DFT results

monoclinic CsBeCl3 in C2/m, substitutional I impurity at the Cl site (3-fold site), 1 in 18 by SCAN+rVV10 (remark: doubtful: it includes the strain energy of another functional's geometry) => energy of substitution 1.36 eV
trigonal Te in P3_121, substitutional Cu impurity, 1 in 27 by r2SCAN+D3(BJ)+SOC (remark: doubtful: it includes the strain energy of another functional's geometry) => energy of substitution 1.01 eV
In5S8 in I-4m2, Cd substituting for In (4-fold site), 1 in 10 by PBEsol => energy of substitution 1.02 eV
tetragonal SiO2 in I-42d, substitutional Pt impurity at the Si site, 1 in 16 by LDA (remark: doubtful: it includes the strain energy of another functional's geometry) => energy of substitution 11.07 eV